First-principles data

With PBEsol, we obtain for Nb2P3 [Cmcm] a DOS within ~0.2 eV of EF of 0.541 states/eV per atom. Calculations on FeCo5Al4 [P4/mmm] with PET-OMat-S (machine-learned potential) yield a mean atomic volume of 12 Å³ per atom. Calculations on C₄H₁₀N₂O₂ [Pnma, no. 62] (under biaxial strain of +1.6% in the (100) plane, other dimensions fixed) with HSE06+D3 yield a computed band gap Eg of 6.1 eV. Calculations on ZrTi3B2 [P1] (P1 order with 46% unlike pairs) with PBEsol yield a computed band gap Eg of 0.0 eV. With PBEsol, we obtain for CoCdF₅ [Immm, no. 71] (under +1.2% shear between [010] and [001]) (remark: doubtful: two programs disagree under PBEsol) a magnetization M of 0.6 μB per atom. Calculations on PtZr₃ [Cmcm, no. 63] with HSE06 yield a Debye temperature ΘD from the average sound velocity of 240.4 K. Calculations on PdCo₂Fe [P4/mmm, no. 123] with PBEsol yield a density of 9.859 g/cm^3, an average nearest-neighbour interatomic distance of 2.553 Å, a unit-cell parameter a of 3.610 Å, a unit-cell parameter c of 3.619 Å and a mean distance d_avg of the 12 nearest atoms from the Pd site of 2.555 Å. With r2SCAN, we obtain for CoTa₆C₃S₆ [C2/m, no. 12] a magnetization M of 0.1 μB per atom.